When BH<sub>3</sub> on an otherwise clean W(110) surface (coverage 0.88 per nm², intact) is calculated with RPBE (remark: the same calculation in r2SCAN+rVV10 missed its lab check; counts from the monomer, though the vapour can be largely dimers), the E<sub>slab</sub>+ads − E<sub>slab</sub> − E<sub>ads</sub>,free is -2.70 eV.
When atomic N adsorbed on chlorinated monoclinic HfO2(-111), with 2.3 terminal Cl and 6.9 bridging Cl per nm² (coverage 0.76 per nm²) is calculated with ωB97M-V//r2SCAN+rVV10 (remark: not checked against measurements; at best metastable, as a reacted form is lower in r2SCAN+rVV10), the E<sub>slab</sub>+ads − E<sub>slab</sub> − E<sub>ads</sub>,free is -0.69 eV and the adsorption energy relative to ½ N<sub>2</sub> is 4.32 eV.
We ran vdW-DF2 on CH4 adsorbed on bare Ni(111) (coverage 1.20 per nm², intact) (remark: the same calculation in r2SCAN+rVV10 missed its lab check) and found that its E<sub>slab</sub>+ads − E<sub>slab</sub> − E<sub>ads</sub>,free is -0.13 eV.
We ran RPBE-D3//r2SCAN+rVV10 on HfCl<sub>4</sub> adsorbed on the hydroxylated bixbyite Y<sub>2</sub>O<sub>3</sub> (111) surface (3.1 bridging OH nm⁻²) (coverage 0.52 per nm², intact) (remark: not checked against measurements; at best metastable, as a reacted form is lower in r2SCAN+rVV10; a bond of the surface opens) and found that its E<sub>slab</sub>+ads − E<sub>slab</sub> − E<sub>ads</sub>,free is -2.79 eV.
We ran vdW-DF2 on dimethylamine (DMA) on clean Co(0001) (coverage 1.19 per nm², intact) (remark: the same calculation in r2SCAN+rVV10 missed its lab check) and found that its E<sub>slab</sub>+ads − E<sub>slab</sub> − E<sub>ads</sub>,free is -0.78 eV.
We ran r2SCAN+rVV10 on Ti(OMe)4 adsorbed on Si(100)-(2×1), with one OH and one H on each dimer, and every OH on the same side of the row (coverage 0.85 per nm², intact) (remark: not checked against measurements; counts from the monomer, though the vapour can be largely dimers; at best metastable, as a reacted form is lower in r2SCAN+rVV10) and found that its E<sub>slab</sub>+ads − E<sub>slab</sub> − E<sub>ads</sub>,free is -1.06 eV.
We ran RPBE-D3//r2SCAN+rVV10 on adsorbed OH on an isolated S-deficient MoS<sub>2</sub> monolayer, one out of every 16 upper-face S atoms being absent (coverage 0.72 per nm², intact) (remark: not checked against measurements) and found that its E<sub>slab</sub>+ads − E<sub>slab</sub> − E<sub>ads</sub>,free is -3.37 eV.
When Bi(OtBu)3 adsorbed on α-cristobalite SiO2(101) with 4.9 single silanols per nm² (coverage 0.61 per nm², intact) is calculated with RPBE-D3//r2SCAN+rVV10 (remark: the same calculation in r2SCAN+rVV10 missed its lab check), the E<sub>slab</sub>+ads − E<sub>slab</sub> − E<sub>ads</sub>,free is -1.48 eV.
We ran rev-vdW-DF2 on TiF<sub>4</sub> on H-covered Ru(0001) (θ_H = 1 ML, fcc hollows) (coverage 0.99 per nm², intact) (remark: not checked against measurements) and found that its E<sub>slab</sub>+ads − E<sub>slab</sub> − E<sub>ads</sub>,free is -0.22 eV.
We ran ωB97M-V//r2SCAN+rVV10 on HCl on GaN(10-10) capped by one F per surface Ga and one H per surface N (coverage 1.01 per nm², intact) (remark: not checked against measurements; at best metastable, as a reacted form is lower in r2SCAN+rVV10) and found that its E<sub>slab</sub>+ads − E<sub>slab</sub> − E<sub>ads</sub>,free is -0.48 eV.
We ran rev-vdW-DF2 on WCp2H2 adsorbed on bare Cu(111) (coverage 1.14 per nm², intact) (remark: the same calculation in r2SCAN+rVV10 missed its lab check) and found that its E<sub>slab</sub>+ads − E<sub>slab</sub> − E<sub>ads</sub>,free is -1.08 eV.
We ran RPBE-D3//r2SCAN+rVV10 on H2O adsorbed on Ge(100)-(2×1), with one H on each dimer atom (coverage 0.78 per nm², intact) (remark: not checked against measurements) and found that its E<sub>slab</sub>+ads − E<sub>slab</sub> − E<sub>ads</sub>,free is -0.21 eV.
When SiH3(NMe2) adsorbed on bare rutile TiO2(110) (coverage 0.87 per nm², intact) is calculated with r2SCAN+rVV10 (remark: not checked against measurements; depends on the slab's thickness; at best metastable, as a reacted form is lower in r2SCAN+rVV10), the E<sub>slab</sub>+ads − E<sub>slab</sub> − E<sub>ads</sub>,free is -1.21 eV.
When HfBr4 adsorbed on bare θ-TaN(0001), ending in Ta (coverage 1.12 per nm², intact) is calculated with r2SCAN+rVV10 (remark: this method missed its lab check; partly dissociated, with a bond stretched by over 18%; the surface is metastable, as it has a lower form; at best metastable, as a reacted form is lower in r2SCAN+rVV10), the E<sub>slab</sub>+ads − E<sub>slab</sub> − E<sub>ads</sub>,free is -4.46 eV.
When CH3NH2 adsorbed on Mo(110) is calculated with RPBE//rev-vdW-DF2 (remark: the same calculation in rev-vdW-DF2 missed its lab check), the chemisorption or physisorption energy (negative if bound) is -0.66 eV and the formation energy referenced to gas-phase CH<sub>4</sub>, NH<sub>3</sub> and H<sub>2</sub> is 0.51 eV.
When ZnEt2 adsorbed on fluorinated bixbyite In2O3(111), with 3.4 bridging F per nm² (coverage 0.56 per nm², intact) is calculated with HSE06-D3//r2SCAN+rVV10 (remark: not checked against measurements; at best metastable, as a reacted form is lower in r2SCAN+rVV10; a bond of the surface opens), the E<sub>slab</sub>+ads − E<sub>slab</sub> − E<sub>ads</sub>,free is -1.28 eV.